Calculated properties

A Ga atom (bonded to 4 O; 3.44 Å from the defect) at interstitial H (charge +1; as a hydroxyl; nearest metals Zn at 2.5 Å, In at 2.6 Å, Ga at 2.6 Å, Zn at 2.6 Å and Zn at 2.8 Å) in amorphous InGaZnO4 of low density (4.75 g/cm³) was studied in HSE06 on r2SCAN geometries (remark: such values missed their lab check; a learned potential made the glass; includes a lasting rearrangement of the glass), where its ⁷¹Ga quadrupole coupling constant (C_Q) equals 21.0 MHz.